r²SCAN run on Ag2 Sn1 Te3 (#43), (010) slab, 20.3 Å thick film finished: ionization energy = 5.07 eV